Computed values

Within DFT-r2SCAN, orthorhombic VPd6Cu5(010) surface (space group Cmmm, #65) (17.5 Å film) is found to have a theoretical energy band gap of 0.00 eV. monoclinic Ag2SiSe3 (space group Cm, #8) was studied in DFT-HSE06, where its theoretical energy band gap equals 0.60 eV. The (11-20) surface of rhombohedral RbCaCl3 (rubidium calcium chloride) (space group R3c, #161) (15.1 Å film) was studied in PBEsol+D3, where its theoretical energy band gap equals 4.93 eV. orthorhombic WInO4(010) surface (space group Cmmm, #65) (3.5 Å film) was studied in DFT-HSE06, where its theoretical energy band gap equals 0.00 eV. Within HISS, monoclinic ZrPd6Au2(100) surface (space group C2/m, #12) (4.2 Å film) is found to have a theoretical energy band gap of 0.00 eV. A sheet of BiIn2SbTe6 (space group Pm) (1 layer) was studied in HSE06+D3, where its theoretical energy band gap equals 0.95 eV. orthorhombic Cs2WOBr3Cl2 (space group Fmm2, #42) was studied in DFT-r2SCAN, where its theoretical energy band gap equals 0.00 eV. Within PBEsol+DMFT, triclinic Ca2MnN3(001) surface (space group P-1, #2) (11.5 Å film) is found to have a theoretical energy band gap of 0.00 eV.